Computed values

crystal; space group; case; theory; remark; result
Sr3Si2B6O16; P-1; electron transport; r2SCAN+SOC; -; "thermopower at 300 K for a doping level of 1e+18 cm⁻³ -412 uV/K; thermopower at 300 K for a doping level of 1e+19 cm⁻³ -221 uV/K; thermopower at 300 K for a doping level of 1e+20 cm⁻³ -73 uV/K; thermopower at 300 K for a doping level of 1e+21 cm⁻³ -36 uV/K"
Ba4Nb2O9; P6_3/m; hole transport; HSE06+SOC; The holes are so heavy that they may hop rather than move in bands, which the calculation assumes; "thermopower at 300 K for a doping level of 1e+18 cm⁻³ 744 uV/K; thermopower at 300 K for a doping level of 1e+19 cm⁻³ 546 uV/K; thermopower at 300 K for a doping level of 1e+20 cm⁻³ 348 uV/K; thermopower at 300 K for a doping level of 1e+21 cm⁻³ 153 uV/K"
CaPo; Fm-3m; hole transport; HSE06+SOC; -; "thermopower at 300 K for a doping level of 1e+18 cm⁻³ 395 uV/K; thermopower at 300 K for a doping level of 1e+19 cm⁻³ 206 uV/K; thermopower at 300 K for a doping level of 1e+20 cm⁻³ 67 uV/K"
SnGe2F8; C2/m; hole transport; HSE06+SOC; -; "thermopower at 300 K for a doping level of 1e+18 cm⁻³ 718 uV/K; thermopower at 300 K for a doping level of 1e+19 cm⁻³ 520 uV/K; thermopower at 300 K for a doping level of 1e+20 cm⁻³ 323 uV/K; thermopower at 300 K for a doping level of 1e+21 cm⁻³ 136 uV/K"
ordered Sn0.5Ge0.5O2; I4_1md; electron transport; r2SCAN+SOC; -; "thermopower at 300 K for a doping level of 1e+18 cm⁻³ -308 uV/K; thermopower at 300 K for a doping level of 1e+19 cm⁻³ -132 uV/K; thermopower at 300 K for a doping level of 1e+20 cm⁻³ -35 uV/K"
CdZnSeS; R3m; electron transport; r2SCAN+SOC; -; "thermopower at 300 K for a doping level of 1e+18 cm⁻³ -246 uV/K; thermopower at 300 K for a doping level of 1e+19 cm⁻³ -90 uV/K; thermopower at 300 K for a doping level of 1e+20 cm⁻³ -25 uV/K"
monoclinic CsHSO4; -; hole transport; r2SCAN+SOC; The holes are so heavy that they may hop rather than move in bands, which the calculation assumes; "thermopower at 300 K for a doping level of 1e+18 cm⁻³ 803 uV/K; thermopower at 300 K for a doping level of 1e+19 cm⁻³ 604 uV/K; thermopower at 300 K for a doping level of 1e+20 cm⁻³ 406 uV/K; thermopower at 300 K for a doping level of 1e+21 cm⁻³ 210 uV/K"
half-Heusler TbNiSb; F-43m; electron transport; r2SCAN+SOC; The undoped crystal's own electrons and holes change the coefficient by 10 μV/K or more up to 10¹⁹ per cm³ at 600 K and up to 10²⁰ at 900 K, and the second set's often at heavier doping and lower temperature too. Those values, of which some even have their sign reversed, hang on the gap, and on giving electrons and holes the same relaxation time. In the DFT code and without spin-orbit coupling, HSE06 gives these bands a gap of 0.47 eV; "thermopower at 300 K for a doping level of 1e+18 cm⁻³ -613 uV/K; thermopower at 300 K for a doping level of 1e+19 cm⁻³ -416 uV/K; thermopower at 300 K for a doping level of 1e+20 cm⁻³ -220 uV/K; thermopower at 300 K for a doping level of 1e+21 cm⁻³ -62 uV/K"
BiSF; Pnma; electrons; HSE06+SOC; -; "thermopower at 300 K for a doping level of 1e+18 cm⁻³ -568 uV/K; thermopower at 300 K for a doping level of 1e+19 cm⁻³ -371 uV/K; thermopower at 300 K for a doping level of 1e+20 cm⁻³ -182 uV/K; thermopower at 300 K for a doping level of 1e+21 cm⁻³ -38 uV/K"
In2BP3O12; P6_3/m; electron transport; r2SCAN+SOC; -; "thermopower at 300 K for a doping level of 1e+18 cm⁻³ -420 uV/K; thermopower at 300 K for a doping level of 1e+19 cm⁻³ -228 uV/K; thermopower at 300 K for a doping level of 1e+20 cm⁻³ -76 uV/K"
BaScS2F; P4/mmm; holes; r2SCAN+SOC; -; "thermopower at 300 K for a doping level of 1e+18 cm⁻³ 457 uV/K; thermopower at 300 K for a doping level of 1e+19 cm⁻³ 263 uV/K; thermopower at 300 K for a doping level of 1e+20 cm⁻³ 104 uV/K; thermopower at 300 K for a doping level of 1e+21 cm⁻³ 44 uV/K"
Cs3(NH3)4F3; I-43d; electron transport; r2SCAN+SOC; -; "thermopower at 300 K for a doping level of 1e+18 cm⁻³ -389 uV/K; thermopower at 300 K for a doping level of 1e+19 cm⁻³ -199 uV/K; thermopower at 300 K for a doping level of 1e+20 cm⁻³ -61 uV/K"